Computed values

1. InGaAlN3 (Cm): GGA-PBEsol V/N 12.3 Å³ per atom
2. WMoB2 (I-4m2), (100) facet, 7.8 Å film: GGA-PBEsol average nearest-neighbor distance 2.049 angstrom, film thickness (nucleus to nucleus) 6.265 angstrom, closest atom–atom distance 1.796 angstrom
3. CdSe, (10-10) film, about 11 Å thick, with S for the outermost Se: LDA average nearest-neighbor distance 2.499 angstrom, vertical distance between the top and bottom atoms 8.607 angstrom, dNN between a substituted site and the rest of the film 2.382 angstrom
4. PbSn2SSe2 (P3m1), Sn-site Bi (next to 3 S and 3 Se), 25% Bi: rVV10 computed HOMO-LUMO energy gap ΔEHL 0.000 eV
5. IrPtSi2 (Pmn21): GGA-PBE (remark: doubtful: it includes the strain energy of another functional's geometry) ΔEf -0.70 eV per atom
6. RhSn (P213), (001) facet, 7.6 Å film: LDA density of states within about 0.2 eV of the Fermi energy 0.600 states/eV per atom
7. Pd2Ni5 (C2/m): MEAM (force field) (remark: without LO-TO splitting) ω_max(Γ) 259 cm⁻¹
8. orthorhombic MgSiN2, (100) facet, 7.9 Å film: PBE+D3 (remark: doubtful: it includes the strain energy of another functional's geometry) surface energy γ 2.35 J m-2